Computed values

According to LDA, a sheet of WSTe in P-3m1 (1 layer) (remark: doubtful) has a VBM depth below vacuum of 6.0 eV.